DFT results

| Formula | Space group | System | Method | Remark | Isotropic HFCC of ²⁹Si [MHz] | ²⁹Si anisotropic HFCC A_aniso (A∥ = A_iso + 2A_aniso) [MHz] |
|---|---|---|---|---|---|---|
| diamond cubic elemental silicon | Fd-3m | Sn-Te pair (Sn(Si)–Te(Si)), charge +1, spin 1/2, about C3v symmetry, nucleus: Si with 3 Si at 2.33 to 2.34 Å and 1 Te at 2.63 Å, with the most spin, mean of 3 alike | PBEsol on HSE06 geometries | probably depends on the cell's size; the isotropic part lacks core polarization | -8.20 | -8.20 |
| 4H-carborundum | P63mc | Cl-Sc pair (Cl(C)–Sc(Si)), 4H polytype, charge -1, spin 1/2, on the hexagonal site of C and the quasi-cubic site of Si, about C1 symmetry, nucleus: Si with 3 C at 1.83 to 1.84 Å, 1 Cl at 2.38 Å and 3 Si at 2.63 to 2.64 Å, with the most spin | r2SCAN on HSE06 geometries | the isotropic part lacks core polarization | -117 | -43.3 |